{"formula": "V5GaGe2 (101)", "sg": "I4/mcm, #140", "case": "film thickness 8.5 Å", "xc": "HSE06", "calculated band gap [eV]": 0.00}
{"formula": "BaYZn2Ge2", "sg": "P-3m1", "case": "(11-20) surface, 4.2 Å film", "xc": "HSE06", "work function [eV]": 3.16}
{"formula": "LaFeCN (100)", "sg": "P4/nmm, #129", "case": "film thickness 5.4 Å", "xc": "r²SCAN+rVV10", "surface energy [J/m²]": 1.74}
{"formula": "InGa3Al2P6 (100)", "sg": "C2, #5", "case": "film thickness 11.7 Å", "xc": "PBEsol+D3(BJ)", "calculated smallest direct gap [eV]": 1.177}
{"formula": "CoPd", "case": "(0001) thin film, approx. thickness: 8 Å, orientation: {111} (parent cubic basis), substitution: Ag for outermost Pd", "xc": "PBEsol", "density of states within about 0.2 eV of the Fermi level [states/eV per atom]": 0.625, "spin polarisation near the Fermi level [%]": -47.17, "largest spin moment on one atom [μB]": 1.762}
{"formula": "Ti2ZrMoSe8", "case": "neutral v_Se center (next to 1 Mo and 2 Ti) in a sheet, pure-element reservoirs, 24-atom supercell", "xc": "PET-OMat-S (machine-learned potential)", "formation energy [eV]": 1.55}
{"formula": "SrMg6Ag2", "sg": "P4/mmm", "case": "K substituting for Sr, 1 in 4", "xc": "OFR2", "substitution energy [eV]": 1.31}
{"formula": "LiAlTe2 (110)", "sg": "I-42d, #122", "case": "film thickness 6.7 Å", "xc": "HISS", "electron affinity [eV]": 3.54}
{"formula": "Sr3CaZn2", "sg": "P4/mmm, #123", "xc": "PBEsol", "elastic constant C33 [GPa]": 36.18, "elastic constant C44 [GPa]": 16.70, "Poisson's ratio (Hill average)": 0.222, "longitudinal speed of sound in a polycrystal [km/s]": 3.422, "transverse speed of sound in a polycrystal [km/s]": 2.046, "elastic Debye temperature [K]": 208.7}
{"formula": "AtBr2Cl", "sg": "Cmc21, #36", "xc": "PET-MAD-S 1.6+D3(BJ) (machine-learned potential)", "formation energy [eV per atom]": -0.41}
{"formula": "PdNi2", "sg": "Immm, #71", "xc": "PBEsol", "lattice constant a [Å]": 2.609, "lattice constant b [Å]": 3.518, "lattice constant c [Å]": 7.776, "density [g/cm³]": 10.41, "mean distance to the nearest neighbour [Å]": 2.512, "shortest distance between two atoms [Å]": 2.497}
{"formula": "Sc6Ga2N", "sg": "Fm-3m, #225", "case": "Cd_Ga center, 1/8 substitution", "xc": "LDA", "remark": "doubtful: it includes the strain energy of another functional's geometry", "substitution energy [eV]": 0.62}
{"formula": "Rh2CuAl", "sg": "P4/mmm", "case": "Hg substituting for Al, 1 in 8", "xc": "r2SCAN", "density of states within about 0.4 eV of the Fermi level [states/eV per atom]": 0.840}
{"formula": "La2CuAl3", "sg": "P63/mmc, #194", "xc": "r2SCAN", "density of states within about 0.4 eV of the Fermi level [states/eV per atom]": 0.509}
{"formula": "CdZn4Se2Te3", "sg": "Cm, #8", "case": "neutral v_Se center (next to 2 Cd and 2 Zn), pure-element reservoirs, 30-atom supercell", "xc": "PBEsol", "formation energy [eV]": 2.89}
{"formula": "Y4ZnAl3 (110)", "sg": "P4/mmm, #123", "case": "film thickness 12.4 Å", "xc": "LDA", "density of states within about 0.2 eV of the Fermi level [states/eV per atom]": 0.684}
{"formula": "KTlCl2", "sg": "R3m", "case": "(11-20) surface, 4.3 Å film", "xc": "r2SCAN", "ionization energy [eV]": 5.76}
{"formula": "Sc2O2ClBr", "sg": "Pmm2, #25", "xc": "r²SCAN+D3(BJ)-ATM", "volume [Å³ per atom]": 19.4}
{"formula": "Ga2BN2P", "sg": "Imm2", "case": "(100) surface, 8.0 Å film", "xc": "PBEsol+D3(BJ)", "remark": "doubtful: it includes the strain energy of another functional's geometry", "surface energy [J/m²]": 1.79}
{"formula": "Mg2Zn5S7", "sg": "R3m, #160", "case": "Cd_Mg center (site 2 of 2), 1/6 substitution", "xc": "HSE06", "calculated widest gap near the Fermi level [eV]": 3.418, "calculated gap between filled and empty levels [eV]": 3.418}
{"formula": "fluorite-type AuAl2", "case": "Pb_Au center, 1/16 substitution", "xc": "r2SCAN", "remark": "doubtful", "density of states within about 0.4 eV of the Fermi level [states/eV per atom]": 0.281}
{"formula": "Zn5S4Te", "sg": "I-4", "case": "(100) surface, 17.4 Å film", "xc": "HSE06", "ionization energy [eV]": 6.28}
{"formula": "HfIrAl5", "sg": "P4/mmm, #123", "case": "Ti_Hf center, 1/4 substitution", "xc": "r²SCAN+SOC", "density of states within about 0.4 eV of the Fermi level [states/eV per atom]": 0.330}
{"formula": "GeSb2Se4", "sg": "Cm", "xc": "rev-vdW-DF2", "volume [Å³ per atom]": 26.0}
{"formula": "MnPt6Zn5 (010)", "sg": "Cmmm, #65", "case": "film thickness 18.1 Å", "xc": "PBEsol", "remark": "not the ground state", "mean distance to the nearest neighbour [Å]": 2.632, "distance between the film's outermost nuclei [Å]": 16.25, "shortest distance between two atoms [Å]": 2.572}
{"formula": "Pd5Ag", "sg": "P4/mmm", "xc": "HISS", "calculated band gap [eV]": 0.00}
{"formula": "NaBa3TaO6", "sg": "R-3c, #167", "case": "Hf_Ta center, 1/4 substitution", "xc": "PBEsol", "net spin moment of the cell [μB]": 1, "largest spin moment on one atom [μB]": 0.088}
{"formula": "AgCu3Al6", "sg": "P3m1, #156", "xc": "optB88-vdW", "density of states within about 0.4 eV of the Fermi level [states/eV per atom]": 0.289}
{"formula": "BaYbLuNiO5", "sg": "Imm2, #44", "xc": "v2-sregTM", "remark": "4f moments left out", "magnetic moment [μB per atom]": 0.22}
{"formula": "HfSc5Rh4In6", "sg": "Amm2, #38", "xc": "PBEsol", "density of states within about 0.4 eV of the Fermi level [states/eV per atom]": 0.597}
{"formula": "NbMoSn4", "sg": "I4/mcm, #140", "case": "Bi_Sn center, 1/16 substitution", "xc": "r2SCAN", "density of states within about 0.4 eV of the Fermi level [states/eV per atom]": 0.558}
{"formula": "In2Al5As7", "sg": "Cm, #8", "case": "neutral In_As center (site 7 of 7), supercell of 42 atoms", "xc": "PBEsol", "remark": "doubtful", "net spin moment of the cell [μB]": 0.460, "largest spin moment on one atom [μB]": 0.051}